* CdZn₂MgS₃Se [Cm]: r2SCAN+D4 (remark: doubtful: it includes the strain energy of another functional's geometry) enthalpy of mixing ΔH_mix from the Cm end members MgCd₃S₃Se and MgZn₃S₃Se 11.56 meV per atom